DFT results

According to r2SCAN+rVV10, the etch step (*Ge)2(*GeH)SiF + HF(g) → (*Ge)2SiF2 + *GeH2 (HF breaking the Si-Ge dimer bond; Ge in place of three of the site's Si neighbours) on (2×1)-reconstructed Si(100) carrying one H on every dimer atom (periodic surface cell, 1.18 nm² in area) has a zero-point energy contribution to the activation energy from the adsorbed state of -0.09 eV, a zero-point vibrational energy correction to the TS energy, with separated reactants as the zero of energy of -0.02 eV, a ΔZPE_ads (before reaction) of 0.07 eV and a zero-point energy correction to the reaction energy, from separated reactants to product of 0.03 eV.